1. Se2S (C2), F on S's site, in the growth that favours it most: r²SCAN+rVV10 with HSE06 band edges formation energy (E_F = E_g/2) 1.03 eV
2. ordered Hg0.5Zn0.5S (P-4m2, No. 115), Ni incorporated on the Zn sublattice, under the most favorable growth conditions for the defect: r²SCAN with HSE06 band edges (remark: further charges may be stable) formation energy (E_F = E_g/2) 0.37 eV
3. Y3O4Br (Cmcm, No. 63), Se incorporated on the Br sublattice, under the most favorable growth conditions for the defect: r²SCAN with HSE06 band edges formation energy (E_F = E_g/2) 0.23 eV
4. Hf2ON2 (P1, No. 1), Hf self-interstitial, under the most favorable growth conditions for the defect: r²SCAN with HSE06 band edges (remark: further charges may be stable) formation energy (E_F = E_g/2) 4.24 eV
5. GaGeTe (R-3m), Br on Te's site, in the growth that favours it most: r²SCAN+rVV10 with HSE06 band edges (remark: further charges may be stable) formation energy (E_F = E_g/2) 1.06 eV
6. Cu2SiSeS2 (Imm2, No. 44), Cu vacancy defect, under the most favorable growth conditions for the defect: r²SCAN with HSE06 band edges formation energy (E_F = E_g/2) 0.26 eV
7. rhombohedral B4C (R-3m), C vacancy, site 3a at 0 0 0, in the growth that favours it most: r²SCAN with HSE06 band edges formation energy (E_F = E_g/2) 0.12 eV
8. ordered Sr0.5Ca0.5Se (P4/nmm, No. 129), Tm incorporated on the Ca sublattice, under the most favorable growth conditions for the defect: r²SCAN+rVV10 with HSE06 band edges (remark: further charges may be stable) formation energy (E_F = E_g/2) -1.00 eV
9. tetragonal strontium tin oxide, Sr self-interstitial, under the most favorable growth conditions for the defect: r²SCAN with HSE06 band edges (remark: further charges may be stable) formation energy (E_F = E_g/2) 4.26 eV
10. LaY7O12 (lanthanum yttrium oxide) (C2/c, No. 15), F incorporated on the O sublattice, Wyckoff site 8f, x = 0.13, y = 0.36, z = 0.03, optimal growth conditions for forming this defect: r²SCAN with HSE06 band edges (remark: further charges may be stable) formation energy (E_F = E_g/2) -1.04 eV
11. Dy2OS2 (P21/c, No. 14), Cl incorporated on the S sublattice, 4e site at (0.18, 0.63, 0.58), most favorable growth conditions for the defect: r²SCAN with HSE06 band edges formation energy (E_F = E_g/2) -0.37 eV
12. CuAsO4 (C2/m), N on O's site, site 4i at 0.44 0 0.14, in equilibrium with the phases into which the crystal would decompose: r²SCAN+rVV10 with HSE06 band edges (remark: further charges may be stable) formation energy (E_F = E_g/2) 2.98 eV